BrNi₂P (P4̄m2) by DFT-PBEsol -> density ρ 5.675 g/cm³, nearest-neighbor distance averaged over all atoms 2.223 Å, lattice constant a 3.191 Å, c-axis length 6.562 Å, mean distance between the phosphorus site and the 4 closest atoms 2.154 Å